Crystal	Symmetry	System	Functional	B0 [GPa]
hexagonal Ca1 Pt3 Si2	No. 191	same cell size and shape as CaNi3Si2	r2SCAN meta-GGA	413